First-principles data

| Compound | Space group | System | experiment | Functional | Result |
|---|---|---|---|---|---|
| SrPd2AsBi | I4mm, no. 107 | in the SrPd2AsSb lattice | - | PBEsol | density of states N(E) averaged over approximately E_F ± 0.2 eV 0.380 states/eV per atom |
| epsilon-TaN | P-62m, no. 189 | - | - | LAK | density of states N(E) averaged over approximately E_F ± 0.2 eV 0.079 states/eV per atom |
| Ti2VMoSi4 | Pmm2, no. 25 | - | - | PBEsol | density of states N(E) averaged over approximately E_F ± 0.2 eV 0.608 states/eV per atom |
| LaIrGe | I41md, no. 109 | - | - | PBEsol | density of states N(E) averaged over approximately E_F ± 0.2 eV 0.540 states/eV per atom; Hill-averaged shear modulus G_H 22.60 GPa; Young's modulus (Voigt–Reuss–Hill average) 63.70 GPa; c11 156.4 GPa; c12 70.58 GPa; c13 109.7 GPa |
| Ni | Fm-3m, no. 225 | (111) in-plane biaxial strain of +1.6% | unstrained Ni (fcc, Fm-3m): ordered moment 0.6 μB (for Ni, 0 K, neutron diffraction) | PBE | density of states N(E) averaged over approximately E_F ± 0.2 eV 1.734 states/eV per atom; ⟨v_F⟩ 2.702 10⁵ m/s; spin polarisation near the Fermi level -79.54 %; largest atomic spin magnetic moment 0.632 μ_B; energy difference ΔE with respect to the unstrained lattice 6.684 meV atom⁻¹; ⟨σ_∥⟩ (tension positive) 6.033 GPa |
| ordered Ge0.5SiSn0.5C | Cm, no. 8 | uniaxial strain ε = +1% along [010] | - | optB88-vdW | density of states N(E) averaged over approximately E_F ± 0.2 eV 0.047 states/eV per atom |
| In3AlN3Sb | Pmm2, no. 25 | - | - | PBEsol | density of states N(E) averaged over approximately E_F ± 0.2 eV 0.144 states/eV per atom |
| ZrNiSi4 | R-3m | on the lattice of TiNiSi4 | - | PBEsol | density of states N(E) averaged over approximately E_F ± 0.2 eV 0.242 states/eV per atom |